Simulation summary

formula & system & functional & remark & result \\
\hline
bare AlN(10-10) surface & ordered monolayer of the sulfonic acid C18H38O3S (R-SO3H → RSO3* + H*, R = octadecyl, H* on a surface anion), grafting density 4.32 molecules/nm², 2 per simulation cell & rev-vdW-DF2 & this kind of calculation missed its lab check; such tilts were far too large & mean tilt angle θ of the tails relative to the surface normal 42 deg \\
CHCHCCH(ads) → CHCCHC(ads) + H(ads) on the Rh(100) surface & - & rev-vdW-DF2 & this method missed its lab check & transition-state energy relative to the adsorbed reactant 0.70 eV \\
SiH$_3$/IrSi(011) (b < a < c setting, Si-terminated) with 7.6 Si/nm² preadsorbed & lateral cell area: 1.57 nm² & rev-vdW-DF2 & this method missed its lab check on clean surfaces; an adsorbed state may be short-lived & adsorption energy difference from the bare surface (positive if weaker) 0.73 eV \\
the aqueous cleavage of the Si-Ge bond of Si(GeH3)(OH)2-GeH3 (a cluster model of SiGe) by HF & no further explicit waters, etchant at 1 mol/L, direct path with no adduct & DLPNO-CCSD(T)/CBS//B3LYP-D4 plus ωB97M-V/SMD solvation & this method missed its lab check; ωB97M-V's barriers for Ge and SiGe are far above those from measured etch rates & Δ‡G at 25 °C (greatest increase from the reactants or any preceding local minimum) 172.9 kJ mol⁻¹; log10 of the pseudo-first-order Eyring rate constant per bond in s⁻¹ at 25 °C and 1 mol/L etchant -17.5 \\